Calculated properties

1. Hacac adsorbed on Mo(321), Hacac: acetylacetone (enol): r²SCAN+rVV10//rev-vdW-DF2 (remark: the same calculation in rev-vdW-DF2 missed its lab check) adsorption energy (negative if bound) -3.33 eV, formation energy (against CH4(g), H2O(g) and H2(g)) 2.70 eV
2. non-crystalline In-Zn oxide of metal composition In:Zn = 1:2, O atom (neighbours Zn at 1.90 Å (which has 4 O), Zn at 2.01 Å (5 O), In at 2.10 Å (5 O)), pristine structure from quench run 1: r²SCAN ΔSCF (remark: not checked against measurements; a learned potential made the glass) core-level O 1s binding-energy shift (relative to its element's mean in the defect-free film) -0.41 eV
3. aluminium nitride (AlN) (space group P63mc, No. 186), ordered alloy with Zn substituting for 1 of 8 Al atoms, wurtzite, charge-neutral Al7ZnN8 supercell, space group P3m1, uniaxial tension along [0001], other stress components relaxed: r2SCAN meta-GGA transverse strain (perpendicular to the load and to [2-1-10], at 15% tensile strain) -1.5 %, transverse strain (perpendicular to the load and to [2-1-10], at 15.6% tensile strain) -1.5 %, transverse strain (perpendicular to the load and to [2-1-10], at 15.9% tensile strain) -1.5 %
4. amorphous SiO2 of low density, one NH3 molecule, at one cell's lowest site, centred 2.39 Å from the nearest atom of the undisturbed glass, closest contact N to Si 1.98 Å, at rest: r²SCAN+rVV10 (remark: the glass is a bond-switching model) harmonic wavenumber of the guest with the glass held still (highest mode) 3540 cm-1, harmonic wavenumber of the guest with the glass held still (2nd highest mode) 3530 cm-1, harmonic wavenumber of the guest with the glass held still (3rd highest mode) 3430 cm-1, harmonic wavenumber of the guest with the glass held still (4th highest mode) 1640 cm-1, harmonic wavenumber of the guest with the glass held still (5th highest mode) 1630 cm-1, harmonic wavenumber of the guest with the glass held still (6th highest mode) 1330 cm-1
5. sinoite (disilicon dinitride oxide), aluminum-vacancy pair (Al_Si–v_N), charge -1, spin 1/2, about C1 symmetry, nucleus: Si with 1 O at 1.65 Å and 2 N at 1.74 to 1.77 Å, 2.99 Å from the atom with the most spin: r²SCAN on HSE06 geometries (remark: the isotropic part lacks core polarization) isotropic ²⁹Si hyperfine coupling a -644 MHz, axial ²⁹Si hyperfine coupling b (A∥ = a + 2b) -32.4 MHz
6. elemental silicon (Si), boron-vacancy pair (B_Si–v_Si), charge 0, spin 1/2, about Cs symmetry, nucleus: Si with 3 Si at 2.37 to 2.47 Å, 3.7 Å from the atom with the most spin, mean of 2 alike: DD-PBE0 on HSE06 geometries net spin on the atom (in its Voronoi cell) 0.039 electrons
7. clean Si(001)-(2×1) capped with a single atomic layer of Ge, reaction Si (second layer) + Ge (top layer) → Si (top layer) + Ge (second layer) (direct exchange between the top two layers; the two bonded atoms swap places directly, with no adatom or vacancy to help), in-plane supercell area 2.36 nm²: RPBE//r²SCAN+rVV10 (remark: not checked against measurements) activation barrier 1.45 eV, reverse barrier 1.06 eV, overall barrier (largest rise from any state to a later one) 1.45 eV
8. a-SiC:H with 42 at.% H (modeled as Si40C44H60), one H2O molecule, energetically preferred site in one glass model, centered 2.12 Å from the nearest atom of the unperturbed network, closest approach H–H at 1.82 Å: PBE0-D3(BJ) on r²SCAN+rVV10 geometries (remark: not checked against measurements; the glass is a bond-switching model) solution energy (from the free gas, negative if bound) -0.21 eV
9. gaseous MeCp⁺, triplet, cation of: methylcyclopentadienyl radical: ωB97M-V//ωB97X-D3(BJ) (remark: the singlet is spin-contaminated, so the true gap may differ much; a ground state's spin is unsure) electronic energy of the singlet relative to the triplet -0.04 eV
10. solid Rh(C6H8)(C5H4Me) (C6H8 has SMILES C1=CCCC=C1), P21/c molecular solid, 4 f.u. in each primitive cell, hypothetical packing borrowed from the analogous iridium compound: rev-vdW-DF2 density 1.810 g/cm³, lattice constant along the unique axis 27.010 Å
11. a-HfO2 slab with 6.7 surface OH per nm², reaction Hf(NMe2)4 → HfC8H24N4(H)* (in which the surface's O-H bond parts, with what it took from the surface in brackets; Hf(NMe2)4 = tetrakis(dimethylamido)hafnium) at a full inhibitor layer of hexamethyldisilazane (bound by SiMe3(NHSiMe3) + H* → SiC3H9* + SiC3H11N; 2.5 per nm²), less one molecule per cell,, in-plane cell area 1.19 nm²: rev-vdW-DF2//r²SCAN+rVV10 (remark: not checked against measurements; one patch of a glass that a learned potential made) transition-state energy (relative to the separated reactants) -0.65 eV, activation barrier (from the adsorbed state) 0.26 eV, shift of the transition-state energy by the inhibitor (inhibited less uninhibited surface, each at its best site) 1.23 eV
12. amorphous InGaZnO4 of low density (4.75 g/cm³), Zn atom (bonded to 3 O; to 4 O without the defect; 2.95 Å from the defect) at an O vacancy holding two H (charge 0; as two H on metals; the missing O was bonded to 1 In and 3 Zn; nearest metals Zn at 1.9 Å, In at 2.0 Å, Zn at 2.1 Å, Zn at 2.9 Å and Zn at 3.1 Å): HSE06 on r²SCAN geometries (remark: such values missed their lab check; a learned potential made the glass) quadrupole coupling C_Q of ⁶⁷Zn 47.2 MHz
13. the gas-phase ion-pair formation e⁻ + TiOCl → TiO⁺ + Cl⁻ + e⁻: B2GP-PLYP-D3(BJ)//ωB97X-D3(BJ) (remark: not checked against measurements) thermochemical threshold energy at 0 K 7.88 eV
14. pristine RuAl (110) facet, O atom (in CO; bonded to C; one of 2 alike) of reacted dicobalt hexacarbonyl tert-butylacetylene (split into C10H9Co2O4 (on Al and Ru), 2 × CO (on Ru) and H (on Ru)), θ = 1.00 nm⁻²: r²SCAN ΔSCF on r²SCAN+rVV10 geometries (remark: its lab check passed, but had no case like this; other products may be lower) core-level O 1s binding energy (from the Fermi level, calibrated to one measured line) 531.61 eV
15. cyclo[C(CH3)(SiCl)CHCHCHCH] adsorbed on Si-terminated PtSi(011) (axes b < a < c): rev-vdW-DF2 (remark: this method missed its lab check; the surface itself rearranges) formation energy (against CH4(g), SiH4(g), HCl(g) and H2(g)) 3.82 eV
16. AuCu3-type ScIn3 (space group Pm-3m), r2SCAN structure: LAK + Boltzmann transport with a constant mean free path (remark: the same calculation in r2SCAN missed its lab check) ordinary weak-field Hall coefficient at 295 K (negative if electron-like) -2.67 ×10⁻¹⁰ m³/C
17. monoclinic ZrO2 (P21/c), unstrained: DFT-LDA (remark: not checked against measurements) mean optical permittivity 5.30
18. α-Al2O3 (space group R-3c), Ge on Al's site next to interstitial H, charge +1, spin 1/2, about C1 symmetry, nucleus: Al with 6 O at 1.83 to 1.99 Å, 3.45 Å from the atom with the most spin: PBEsol on HSE06 geometries (remark: this charge is never the stable one; the isotropic part lacks core polarization) isotropic ²⁷Al hyperfine coupling a 14.9 MHz, axial ²⁷Al hyperfine coupling b (A∥ = a + 2b) 1.37 MHz
19. Ru2Si (ruthenium silicide) (space group Pnma, No. 62), ruthenium-on-silicon-site plus silicon monovacancy pair: r²SCAN + transition-state theory with r²SCAN vibrations (remark: this method missed its lab check on diffusion in compounds; its lowest form is Ru vacancy plus 2 × Ru on Si's site; a lower path may exist) log10 of the defect's own diffusion coefficient in cm²/s at 300 °C (along c) -32.7
20. clean Cu(111) compared with amorphous SiO2 with an OH density of 4.1 nm⁻², initial uptake of tetrakis(ethylmethylamido)hafnium after the inhibitor acetylacetone (enol) (100 Pa; a layer with a one-molecule gap in each cell wherever it stays), under 10 Pa of precursor: transition-state theory on r²SCAN+rVV10 (no better than guessing on published processes) (remark: this method missed its lab check on sticking probabilities; first steps on ideal surfaces, not a film's selectivity; one patch of a glass that a learned potential made; the limits are for a further step that takes 1 s or no time; the slab has a lower form; this approach missed its lab check on selectivity; uptake on Cu(111) is rough; uptake on SiO2 may be too high) lower limit of log10 of the uptake rate on Cu(111) over that on SiO2 (150 °C) -6.7, lower limit of log10 of the uptake rate on Cu(111) over that on SiO2 (250 °C) -7.0, lower limit of log10 of the uptake rate on Cu(111) over that on SiO2 (350 °C) -7.1, upper limit of log10 of the uptake rate on Cu(111) over that on SiO2 (150 °C) 0.0, upper limit of log10 of the uptake rate on Cu(111) over that on SiO2 (250 °C) 0.0, upper limit of log10 of the uptake rate on Cu(111) over that on SiO2 (350 °C) -0.1
21. gas-phase dissociative electron attachment e⁻ + Nb(OEt) → Nb⁻ + OEt: ωB97M-V//ωB97X-D3(BJ) (remark: not checked against measurements; an atom's spin-orbit lowering may be too small; a structure keeps a stray imaginary mode) thermochemical threshold energy at 0 K 3.41 eV
22. a-Al2O3 on a-InGa3Zn2O8, O atom (bonded to 1 H at 0.98 Å, 1 Ga at 1.99 Å, 1 Zn at 2.17 Å and 1 In at 2.44 Å; bonded to the added H; 4.0 Å into the amorphous InGa3Zn2O8 from the interface) at Hf on Ga's site with added H (charge +2; 2.5 Å into the amorphous InGa3Zn2O8 from the interface) in a stack: r²SCAN ΔSCF on HSE06 geometries (remark: atoms' shifts narrowly missed their lab check; one small model of the interface; includes a wider rearrangement of the stack) core-level O 1s binding-energy shift (relative to the mean line inside the amorphous InGa3Zn2O8 without the defect) 1.79 eV
23. pseudomorphic Ti on bare cubic TaN(100): r²SCAN+rVV10 biaxial misfit strain (positive if stretched) (against bcc (100) at the same volume per atom) -4.6 %
24. CH2CCH* → CH2C* + CH* on Cu(111): harmonic transition-state theory on RPBE//rev-vdW-DF2 log10 of the forward rate constant in s⁻¹ (200 °C) -5.0, log10 of the forward rate constant in s⁻¹ (300 °C) -2.0, log10 of the forward rate constant in s⁻¹ (400 °C) 0.1, log10 of the backward rate constant in s⁻¹ (300 °C, per site at unit coverages) 8.7